DFT results

Q: What does ωB97M-V//ωB97X-D3(BJ) give for the gas-phase ion-pair formation e⁻ + ReO2Br → ReOBr⁺ + O⁻ + e⁻ (remark: not checked against measurements)?
A: The thermochemical threshold energy at 0 K is 14.08 eV.

Task: estimate the ωB97M-V//ωB97X-D3(BJ) result for the gas-phase dissociative electron attachment e⁻ + GaMe(OSiH3) → Ga(OSiH3) + CH3⁻ (remark: not checked against measurements).
Answer: thermochemical threshold energy at 0 K 0.69 eV

Q: What does r2SCAN-D4//ωB97X-D3(BJ) give for the gas-phase dissociative ionization e⁻ + IrCp(C2Me2)(CO) → IrCp(C2Me2) + CO⁺ + 2 e⁻ (C2Me2: 2-butyne) (remark: not checked against measurements)?
A: The thermochemical threshold energy at 0 K is 15.23 eV.

Task: estimate the PBE0-D3(BJ)//ωB97X-D3(BJ) result for the gas-phase dissociative electron attachment e⁻ + BiF4 → BiF3⁻ + F (remark: not checked against measurements).
Answer: thermochemical threshold energy at 0 K -0.53 eV

Task: estimate the PBE0-D3(BJ)//ωB97X-D3(BJ) result for the gas-phase dissociative ionization e⁻ + Zr(NEtMe)3 → Zr(NEtMe)2⁺ (rearranged) + NEtMe + 2 e⁻ (remark: not checked against measurements).
Answer: thermochemical threshold energy at 0 K 8.73 eV

Task: estimate the B2GP-PLYP-D3(BJ)//ωB97X-D3(BJ) result for the gas-phase dissociative ionization e⁻ + InMe2(Me-amd) → InMe2⁺ + Me-amd + 2 e⁻ (Me-amd: N,N'-dimethylacetamidinato) (remark: not checked against measurements).
Answer: thermochemical threshold energy at 0 K 9.57 eV

Q: What does r2SCAN-D4//ωB97X-D3(BJ) give for the gas-phase ion-pair formation e⁻ + Zr(OtBu) → Zr⁺ + OtBu⁻ + e⁻ (remark: not checked against measurements; an atom's spin-orbit lowering may be too small)?
A: The thermochemical threshold energy at 0 K is 9.50 eV.

Task: estimate the B2GP-PLYP-D3(BJ)//ωB97X-D3(BJ) result for the gas-phase ion-pair formation e⁻ + SiHEt2 → SiEt2⁺ + H⁻ + e⁻ (remark: not checked against measurements).
Answer: thermochemical threshold energy at 0 K 9.75 eV

Task: estimate the ωB97M-V//ωB97X-D3(BJ) result for the gas-phase dissociative electron attachment e⁻ + SiMe2(NMe2)2 → SiMe(NMe2)2⁻ + CH3 (remark: not checked against measurements).
Answer: thermochemical threshold energy at 0 K 2.99 eV

Task: estimate the PBE0-D3(BJ)//ωB97X-D3(BJ) result for the gas-phase dissociative electron attachment e⁻ + Sc(OMe)2 → Sc(OMe)⁻ + OCH3 (remark: not checked against measurements).
Answer: thermochemical threshold energy at 0 K 4.04 eV

Q: What does CCSD(T)//ωB97X-D3(BJ) give for the gas-phase dissociative electron attachment e⁻ + AlCl(NH2) → AlCl⁻ + NH2 (remark: not checked against measurements)?
A: The thermochemical threshold energy at 0 K is 2.32 eV.

Task: estimate the r2SCAN-D4//ωB97X-D3(BJ) result for gas-phase negative ion formation via e⁻ + MoOBr₄ → MoOBr₃⁻ + Br (remark: not checked against measurements).
Answer: thermochemical threshold energy at 0 K -1.27 eV

Q: What does r2SCAN-D4//ωB97X-D3(BJ) give for the process Si(CF₃)Cl(g) + e⁻ → Si(CF₃)(g) + Cl⁺(g) + 2e⁻ (remark: not checked against measurements)?
A: The thermochemical threshold energy at 0 K is 17.50 eV.

Task: estimate the B2GP-PLYP-D3(BJ)//ωB97X-D3(BJ) result for the process CH₃CCl₃(g) + e⁻ → CH₃CCl₂(g) + Cl⁺(g) + 2e⁻ (parent molecule: 1,1,1-trichloroethane) (remark: this method's mean absolute error is over its lab check's limit).
Answer: thermochemical threshold energy at 0 K 15.92 eV

Task: estimate the ωB97M-V//ωB97X-D3(BJ) result for the gas-phase dissociative electron attachment e⁻ + SiMe2(OSiMe3)2 → (CH3)3SiOSi(CH3)2OSi(CH2)(CH3)2⁻ + H (parent molecule: octamethyltrisiloxane) (remark: not checked against measurements).
Answer: thermochemical threshold energy at 0 K 2.91 eV

Task: estimate the B2GP-PLYP-D3(BJ)//ωB97X-D3(BJ) result for the gas-phase dissociative electron attachment e⁻ + MoMeF3 → MoF3 + CH3⁻ (remark: not checked against measurements).
Answer: thermochemical threshold energy at 0 K 2.31 eV

Q: What does PBE0-D3(BJ)//ωB97X-D3(BJ) give for electron-attachment-induced NH₂ loss from gas-phase ReO(NH₂) giving ReO⁻ (remark: not checked against measurements)?
A: The thermochemical threshold energy at 0 K is 2.67 eV.

Task: estimate the ωB97M-V//ωB97X-D3(BJ) result for gas-phase negative ion formation via e⁻ + CuHCl → CuCl⁻ + H (remark: not checked against measurements).
Answer: thermochemical threshold energy at 0 K 0.19 eV

Task: estimate the CCSD(T)//ωB97X-D3(BJ) result for the gas-phase ion-pair formation e⁻ + TeHMe → TeMe⁺ + H⁻ + e⁻ (remark: not checked against measurements).
Answer: thermochemical threshold energy at 0 K 10.30 eV

Task: estimate the CCSD(T)//ωB97X-D3(BJ) result for the gas-phase dissociative ionization e⁻ + ZnMe(nPr) → ZnMe + nPr⁺ (rearranged) + 2 e⁻ (remark: not checked against measurements).
Answer: thermochemical threshold energy at 0 K 10.34 eV

Task: estimate the PBE0-D3(BJ)//ωB97X-D3(BJ) result for the gas-phase dissociative electron attachment e⁻ + SiCpH → SiCp⁻ (rearranged) + H (remark: not checked against measurements; a ground state's spin is unsure).
Answer: thermochemical threshold energy at 0 K 2.35 eV

Task: estimate the ωB97M-V//ωB97X-D3(BJ) result for Cl-atom loss on electron ionization of gaseous ZrCl₃ (products: ZrCl₂⁺ + Cl + 2 e⁻) (remark: not checked against measurements).
Answer: thermochemical threshold energy at 0 K 12.47 eV

Q: What does ωB97M-V//ωB97X-D3(BJ) give for the gas-phase dissociative ionization e⁻ + Cu(acac)(N2) → Cu(N2)⁺ + acac + 2 e⁻ (acac: acetylacetonato) (remark: not checked against measurements)?
A: The thermochemical threshold energy at 0 K is 10.74 eV.

Task: estimate the r2SCAN-D4//ωB97X-D3(BJ) result for the gas-phase dissociative electron attachment e⁻ + CI → C + I⁻ (remark: not checked against measurements).
Answer: thermochemical threshold energy at 0 K -0.12 eV

Q: What does PBE0-D3(BJ)//ωB97X-D3(BJ) give for the gas-phase dissociative ionization e⁻ + Ti(NMe2)(OH)3 → Ti(NMe2)(OH)2⁺ + OH + 2 e⁻ (remark: not checked against measurements)?
A: The thermochemical threshold energy at 0 K is 10.98 eV.

Task: estimate the PBE0-D3(BJ)//ωB97X-D3(BJ) result for the gas-phase dissociative ionization e⁻ + Rh(C5Me5) → Rh + C5Me5⁺ + 2 e⁻ (remark: not checked against measurements; a ground state's spin is unsure; an atom's spin-orbit lowering may be too small).
Answer: thermochemical threshold energy at 0 K 9.53 eV

Q: What does r2SCAN-D4//ωB97X-D3(BJ) give for the gas-phase dissociative ionization e⁻ + SiMeEt → SiEt⁺ + CH3 + 2 e⁻ (remark: not checked against measurements)?
A: The thermochemical threshold energy at 0 K is 9.78 eV.

Task: estimate the r2SCAN-D4//ωB97X-D3(BJ) result for the gas-phase dissociative ionization e⁻ + SiFBrI → SiBrI⁺ + F + 2 e⁻ (remark: not checked against measurements).
Answer: thermochemical threshold energy at 0 K 13.60 eV

Q: What does ωB97M-V//ωB97X-D3(BJ) give for the gas-phase ion-pair formation e⁻ + SiMe2(NEt2) → SiMe2⁻ + NEt2⁺ (rearranged) + e⁻ (remark: not checked against measurements)?
A: The thermochemical threshold energy at 0 K is 7.51 eV.

Task: estimate the ωB97M-V//ωB97X-D3(BJ) result for the gas-phase ion-pair formation e⁻ + Mo(NtBu)2Me → Mo(NtBu)2⁺ + CH3⁻ + e⁻ (remark: not checked against measurements).
Answer: thermochemical threshold energy at 0 K 9.15 eV

Q: What does B2GP-PLYP-D3(BJ)//ωB97X-D3(BJ) give for the gas-phase ion-pair formation e⁻ + Ru(allyl)(CO)2 → Ru(allyl)(CO)⁻ + CO⁺ + e⁻ (remark: not checked against measurements; a ground state's spin is unsure)?
A: The thermochemical threshold energy at 0 K is 14.77 eV.

Task: estimate the PBE0-D3(BJ)//ωB97X-D3(BJ) result for the gas-phase dissociative ionization e⁻ + Rh(Me-amd)(cod) → Rh(Me-amd)⁺ + cod + 2 e⁻ (Me-amd: N,N'-dimethylacetamidinato, cod: 1,5-cyclooctadiene) (remark: not checked against measurements).
Answer: thermochemical threshold energy at 0 K 9.95 eV